Q: What does DFT (r2SCAN) give for a (100)-oriented surface of Ba2TiO4 in Fmm2?
A: The surface energy σ is 0.44 J m-2.

Task: estimate the r2SCAN+rVV10 result for the (0001) surface of GeTe in R-3m.
Answer: surface energy σ 0.15 J m-2

Q: What does DFT (r2SCAN) give for the (100) surface of CaZr(AsO4)2 in I-4m2?
A: The surface energy σ is 0.62 J m-2.

Task: estimate the r2SCAN+rVV10 result for a (311)-oriented surface of HgIn2Se4 in Fd-3m.
Answer: surface energy σ 0.48 J m-2

Task: estimate the DFT (r2SCAN) result for a (0001)-oriented surface of Ti2NbCdB4 in P3m1.
Answer: surface energy σ 1.45 J m-2

Q: What does r2SCAN+U+rVV10 give for the (0001) surface of MnV3Cl8 in P-3m1?
A: The surface energy σ is 0.12 J m-2.

Q: What does r2SCAN+rVV10 give for a (02-21)-oriented surface of Sb2As in P-3m1 (remark: perhaps lowered by a distortion)?
A: The surface energy σ is 0.44 J m-2.

Task: estimate the DFT (r2SCAN) result for a (110)-oriented surface of TiAl4 in I4/m.
Answer: surface energy σ 1.35 J m-2

Task: estimate the r2SCAN+rVV10 result for a (010)-oriented surface of TlHg3Cd3SnAs3Se12 in P1 (remark: may be polar).
Answer: surface energy σ 0.52 J m-2

Task: estimate the DFT (r2SCAN) result for the (100) surface of Li3NiIr5Zn in Amm2 (no spin).
Answer: surface energy σ 1.57 J m-2

Q: What does DFT (r2SCAN) give for the (10-17) surface of Sc2Al4WO12 in R-3?
A: The surface energy σ is 1.52 J m-2.

Q: What does DFT (r2SCAN) give for a (118)-oriented surface of ScCuAl4 in I4/mmm?
A: The surface energy σ is 1.37 J m-2.

Task: estimate the DFT (r2SCAN) result for a (01-12)-oriented surface of La7Ti8O24 in R32.
Answer: surface energy σ 1.29 J m-2

Q: What does DFT (r2SCAN) give for a (001)-oriented surface of Sr4Ag2HgCd3V6O24 in C2/c (remark: may be polar)?
A: The surface energy σ is 0.80 J m-2.

Task: estimate the r2SCAN+rVV10 result for a (100)-oriented surface of Ga2GeAs2 in Imm2.
Answer: surface energy σ 0.96 J m-2

Task: estimate the DFT (r2SCAN) result for a (110)-oriented surface of VMnCoGa in F-43m.
Answer: surface energy σ 1.88 J m-2

Task: estimate the DFT (r2SCAN) result for a (01-15)-oriented surface of 24R-SiC (remark: may be polar).
Answer: surface energy σ 3.66 J m-2
Measurements on SiC (hexagonal, P63mc) find a mean surface energy of 3 J/m².

Q: What does DFT (r2SCAN) give for a (100)-oriented surface of AgScO2 in Pna2_1?
A: The surface energy σ is 0.93 J m-2.

Q: What does DFT (r2SCAN) give for a (001)-oriented surface of ZnAlNOF6 in C2/m?
A: The surface energy σ is 0.42 J m-2.

Q: What does DFT (r2SCAN) give for a (120)-oriented surface of Sc3Os2IrGe2B in Amm2?
A: The surface energy σ is 2.11 J m-2.

Q: What does r2SCAN+rVV10 give for a (001)-oriented surface of InAl2BiSb2 in I-4m2?
A: The surface energy σ is 0.77 J m-2.

Q: What does DFT (r2SCAN) give for a (301)-oriented surface of Hf2ReB2 in P4/mbm?
A: The surface energy σ is 3.36 J m-2.

Task: estimate the DFT (r2SCAN) result for a (010)-oriented surface of SrLa3LuSi3O13 in P2_1 (remark: may be polar).
Answer: surface energy σ 1.74 J m-2

Task: estimate the DFT (r2SCAN) result for a (11-1)-oriented surface of Sr3IrO6 in P2_1/c.
Answer: surface energy σ 1.09 J m-2

Task: estimate the r2SCAN+rVV10 result for a (100)-oriented surface of KSbO2 in Pbcm.
Answer: surface energy σ 0.18 J m-2

Q: What does r2SCAN+rVV10 give for a (010)-oriented surface of Se8S in P2/c?
A: The surface energy σ is 0.17 J m-2.

Q: What does DFT (r2SCAN) give for a (10-14)-oriented surface of Sc4BeB3O2 in P-6m2?
A: The surface energy σ is 1.84 J m-2.

Task: estimate the DFT (r2SCAN) result for the (01-15) surface of CaGdCoNi3 in R3m.
Answer: surface energy σ 1.37 J m-2

Q: What does DFT (r2SCAN) give for the (11-1) surface of PbNb2O6 in C2/c?
A: The surface energy σ is 0.66 J m-2.

Q: What does r2SCAN+rVV10 give for the (001) surface of Ti2Co2SnTe in I-42d (no spin)?
A: The surface energy σ is 2.32 J m-2.

Task: estimate the DFT-PBEsol result for a (100)-oriented surface of Ca5Sm2Rh in C2/m.
Answer: surface energy σ 0.45 J m-2

Q: What does r2SCAN+U give for a (110)-oriented surface of MgNiO2 in P4/mmm?
A: The surface energy σ is 1.12 J m-2.